Task: estimate the PET-OMat-S (machine-learned potential) result for Co₂PdNi₄ (space group R3̄m) (biaxial ε∥ = +2.4%, (0001) plane).
Answer: strain energy 15.40 meV/atom and half-trace of the in-plane stress tensor (compression negative) 8.421 GPa

Q: What does r²SCAN+D3(BJ) give for Mo₈Se₃Te (space group P3m1)?
A: The theoretical density is 9.115 g/cc, the nearest-neighbor distance averaged over all atoms is 2.562 Å, the unit-cell edge length a is 3.148 Å, the unit-cell parameter c is 24.03 Å and the ⟨d⟩ from the Mo site to its 6 NNs is 2.677 Å.

Task: estimate the r2SCAN meta-GGA result for PbHg₂Zn₂S₅ (space group Imm2) (using the CdHg₂Zn₂S₅ cell parameters).
Answer: electron effective mass m* 0.43 mₑ

Task: estimate the HSE06@PBE result for Sn₅MgS₆ (space group P4mm).
Answer: calculated band gap 0.57 eV

Q: What does r2SCAN meta-GGA give for MgCdAl₄O₈ (space group F4̄3m)?
A: The electron effective mass m* is 0.37 mₑ.

In the lab, Ni (Fm-3m) shows a bulk modulus of 188 GPa (fcc, 0 K).
Task: estimate the DFT (PBEsol) result for fcc Ni.
Answer: bulk modulus B 231 GPa

Experimentally, MgSiO3 (enstatite, Pbca) at ambient pressure has a band gap of 8.8 eV (300 K, normal-incidence specular reflectance).
Q: What does HSE06@PBE give for MgSiO₃ (space group Cm) (at p = 5 GPa)?
A: The calculated band gap is 3.99 eV.

Task: estimate the DFT (PBEsol) result for Hf₃ZrO₈ (space group Pmm2) (biaxial ε∥ = +0.8%, (100) plane) (remark: doubtful).
Answer: harmonic mean of the directional hole effective masses 1.181 mₑ

Q: What does PET-OMat-S (machine-learned potential) give for LaHfTaO6 (space group P312)?
A: The modulus of rigidity (Hill average) is 55.62 GPa, the aggregate Young's modulus Y (VRH) is 146.7 GPa, the elastic modulus C11 is 264.7 GPa, the elastic modulus C12 is 130.3 GPa, the elastic modulus C13 is 88.61 GPa and the elastic modulus C33 is 147.4 GPa.

Task: estimate the PET-OMAD-S (machine-learned potential) result for LaB₂C₂ (space group P4/mbm) (+0.5% uniaxial strain parallel to [110]).
Answer: strain energy 0.478 meV/atom and uniaxial stress σ (positive in tension) 2.491 GPa

Task: estimate the DFT (PBE) result for Cu₂ScGaO₄ (space group P3̄m1).
Answer: elastic modulus C33 395.4 GPa, elastic modulus C44 24.10 GPa, Hill-averaged Poisson ratio 0.342, speed of sound (longitudinal, polycrystalline) 6.274 km/s, polycrystalline transverse sound velocity 3.072 km/s and elastic Debye temperature θD 445.0 K

Q: What does DFT (PBEsol) give for W3NbS7Se (space group P3m1)?
A: The electronic density of states near the Fermi level (within about 0.4 eV) is 0.207 states/eV per atom.

Task: estimate the PET-MAD-S 1.6 (machine-learned potential) result for La2Au4AgPb (space group R-3m) (-2% biaxial strain in the (10-10) plane).
Answer: volume 23.3 Å3/atom

Q: What does DFT (PBEsol) give for HfZrN₂ (space group P4/mmm) (biaxial ε∥ = +3%, (001) plane) (remark: without LO-TO splitting)?
A: The highest Γ-point phonon frequency is 532 cm-1.

Task: estimate the DFT (PBEsol) result for Li₇Mg (space group P6̄m2) (biaxial ε∥ = +2.4%, (0001) plane).
Answer: electronic density of states near the Fermi level (within about 0.2 eV) 0.491 states/eV per atom

Task: estimate the DFT (PBEsol) result for orthorhombic PtSi (space group Pnma) (+1% biaxial strain in the (001) plane).
Answer: first-shell Pt bond distance (max.) 2.901 Å and lattice strain Δd/d0 of the (001) planes -0.933 %

Q: What does DFT (PBEsol) give for SnWO₅ (space group I4mm)?
A: The calculated band gap is 2.16 eV.

Q: What does CHGNet 0.3.0 (machine-learned potential) give for Fe₃TeO₆ (space group R3̄) (remark: not the ground state; doubtful: it relaxed to a cell whose proportions differ from the given one's by over 8%)?
A: The bulk modulus B is 107 GPa.

Task: estimate the HSE06@PBE result for BAl₃As₄ (space group Amm2) (biaxial ε∥ = +3%, (100) plane).
Answer: calculated minimum direct band gap 0.853 eV

Q: What does PET-MAD-S 1.6+D3(BJ) (machine-learned potential) give for HfZr3O8 (space group P-4m2) (+1% uniaxial strain along [110])?
A: The volume is 11.2 Å3/atom.

Q: What does DFT (PBEsol) give for ThCoAl₄ (space group Cmcm)?
A: The volume is 17.6 Å3/atom.

Q: What does DFT (PBE) give for LiFeNbO₄ (space group Imma)?
A: The net magnetization is 0.57 Bohr magnetons per atom.

Task: estimate the DFT-LDA result for FePdCo₂ (space group I4/mmm) (biaxial ε∥ = +1.2%, (001) plane).
Answer: net magnetization 1.58 Bohr magnetons per atom

Task: estimate the DFT (PBE) result for pyrochlore La₂Ti₂O₇ (+1.5% uniaxial strain parallel to [110]).
Answer: strain energy 1.882 meV/atom and uniaxial stress σ (positive in tension) 3.203 GPa